Simulation summary

double perovskite Bi$_{2}$NiMnO$_{6}$(010) surface (space group P2$_{1}$/c) (O termination above O and Bi, from the bulk band edges) was studied in r²SCAN+U, where its ionization potential equals 5.70 eV. Within DFT (r2SCAN), Pr$_{5}$GeSi$_{2}$(110) surface (space group I4/mcm) (half a plane of Pr$_{2}$Ge$_{2}$ termination above 2 Pr) is found to have a surface energy of 1.13 J/m².